formula & symmetry & case & functional & remark & result & observed \\
\hline
BaNa2S2 & P-3m1, no. 164 & - & DFT (PBE) & - & elastic stiffness c13 22.61 GPa; elastic stiffness c33 55.15 GPa; elastic stiffness c44 23.31 GPa; ν (Hill average) 0.250; longitudinal sound velocity vl (polycrystalline) 4.529 km/s; speed of sound (shear waves, polycrystal) 2.617 km/s & - \\
Al4Te2SeS & P3m1, no. 156 & at 2 GPa & HSE06@PBE & - & computed band gap 1.3 eV & - \\
ScCoO3 & Pnma, no. 62 & at 3 GPa & PW91 & doubtful: it includes the strain energy of another functional's geometry & enthalpy relative to the P4mm phase -417.6 meV per atom & - \\
Ba2ScNbS6 & Fm-3m, no. 225 & - & r2SCAN meta-GGA & - & computed Eg^dir 0.343 eV & - \\
half-Heusler NiTiSb & - & fixed NiMnSb cell & AM05 & - & lowest Γ-point phonon frequency excluding acoustic modes (imaginary reported as negative) 226.5 cm-1 & - \\
CaTiAsCl & Pmm2 & - & DFT (PBE) & doubtful: the run may have ended in a false, metastable or unconverged electronic or spin state & net spin moment 0.0 Bohr magnetons per atom & - \\
MnFe2Co & P3m1 & - & DFT (PBE) & - & mean atomic volume 10 Å3/atom & - \\
Nb2OC & Imm2, no. 44 & - & DFT (PBEsol) & - & ρ 8.034 g/cm^3; mean distance to the closest neighbouring atom 2.229 angstrom; cell length a 2.922 angstrom; b lattice parameter 2.936 angstrom; cell length c 10.30 angstrom; average distance from the O site to its 6 nearest neighbors 2.263 angstrom & - \\
YScInN3 & I4mm, no. 107 & biaxial ε∥ = -2%, (100) plane & PET-OMAD-S (machine-learned potential) & without LO-TO splitting & ω_max(Γ) 620 cm-1 & - \\
Ge3Sn & P-4m2, no. 115 & biaxial ε∥ = -2%, (100) plane & WC & - & mean density of states in a window of roughly ±0.2 eV centred on EF 0.063 states/eV per atom & - \\
HfSi3O8 & C2, no. 5 & - & DFT (PBE) & - & mean atomic volume 17 Å3/atom & - \\
Heusler MgNi2In & Fm-3m, no. 225 & biaxial ε∥ = -0.75%, (001) plane & AM05 & - & total density of states (TDOS) at EF 0.570 states/eV per atom; Fermi-surface average of vF 6.094 10⁵ m/s; strain energy per atom 0.349 meV per atom; avg. in-plane stress (+ = tension) -0.533 GPa & - \\
strontium titanate & Amm2, no. 38 & [100] axis strained uniaxially by -0.8% & HSE06 hybrid DFT & doubtful: the cell may not be fully relaxed & computed Eg^dir 3.892 eV & unstrained SrTiO3 (cubic perovskite): smallest direct gap = 3.75 eV (Γ-Γ) \\
Ge13Si3 & Cm, no. 8 & - & DFT (PBE) & - & cell length a 26.44 angstrom; b lattice parameter 4.041 angstrom; cell length c 6.982 angstrom; ρ 4.595 g/cm^3; mean distance to the closest neighbouring atom 2.459 angstrom; angle β between the conventional lattice vectors a and c 94.96 degrees & - \\
Sr2ZnH6 & I4/mmm, no. 139 & - & r2SCAN meta-GGA & doubtful: it includes the strain energy of another functional's geometry & formation energy from the elements -0.5 eV/atom & - \\
alpha′-Ag3In & - & - & optB88-vdW & - & incompressibility 83 GPa & - \\
hcp nickel & P6_3/mmc, no. 194 & biaxial ε∥ = -1.6%, (11-20) plane & CHGNet 0.3.0 (machine-learned potential) & - & lowest Γ-point phonon frequency excluding acoustic modes (imaginary reported as negative) 150.9 cm-1 & - \\
AlIn3P4 & P-43m, no. 215 & - & DFT (PBEsol) & - & lowest Γ-point phonon frequency excluding acoustic modes (imaginary reported as negative) 64.10 cm-1; linear birefringence (e-ray index minus o-ray index) 0.000 & - \\
Ta3Nb & Fm-3m, no. 225 & - & SevenNet-l3i5 (machine-learned potential) & - & lowest Γ-point phonon frequency excluding acoustic modes (imaginary reported as negative) 106.7 cm-1 & - \\
NiAl2 & Immm, no. 71 & biaxial ε∥ = -2.4%, (001) plane & r2SCAN meta-GGA & - & computed band gap 0.0 eV & - \\
Pt3Se4Te2 & P3m1, no. 156 & biaxial ε∥ = -1%, (0001) plane & rev-vdW-DF2 & - & computed band gap 0.0 eV & - \\
GaAlP2 & P3m1 & - & GFN1-xTB (tight binding) & - & mean atomic volume 22 Å3/atom & - \\
CoNi3 & I4/mmm, no. 139 & uniaxially strained by +3% along [001], zero transverse strain & MACE-MPA-0 (machine-learned potential) & - & strain energy per atom 9.396 meV per atom; uniaxial tensile stress (negative in compression) 8.940 GPa & - \\
CuGe2SnO5 & P3m1 & - & rev-vdW-DF2 & - & mean atomic volume 15 Å3/atom & - \\
Ta3Nb2C5 & C2/m, no. 12 & - & rev-vdW-DF2 & doubtful: it includes the strain energy of another functional's geometry & formation energy from the elements -0.7 eV/atom & - \\
Ga2Al2As3Bi & Pm, no. 6 & biaxial ε∥ = +1.5%, (001) plane & HSEsol & doubtful: the step to a band edge, which was taken from another method's bands, may not hold here & computed band gap 0.0 eV & - \\
SnGeO4 & Cmmm & +0.75% shear strain between [010] and [001] & DFT (PBEsol) & without LO-TO splitting & ω_max(Γ) 731 cm-1 & - \\
SnGe6SeTe6 & Cm & +4.5% uniaxial strain along [100] & HSE06@PBE & - & computed band gap 0.6 eV & - \\
Cd4Hg2SSe5 & P3m1 & - & DFT (PBE) & doubtful & Hill shear modulus 13.21 GPa; E_VRH 36.11 GPa; elastic stiffness c11 63.66 GPa; elastic stiffness c12 40.36 GPa; elastic stiffness c13 31.17 GPa; elastic stiffness c33 74.50 GPa & - \\
WC-type molybdenum phosphide & - & -3% equibiaxial strain in (10-10), other strain components zero & DFT (PBEsol) & - & mean density of states in a window of roughly ±0.2 eV centred on EF 0.384 states/eV per atom; Fermi-surface average of vF 6.311 10⁵ m/s & - \\
HgZnSe2 & P6_3mc, no. 186 & fixed HgZnS2 cell & Stillinger-Weber (force field) & - & incompressibility 91 GPa & - \\
B4AlNP4 & R3m, no. 160 & - & HSE06 hybrid DFT & - & computed band gap 1.9 eV & - \\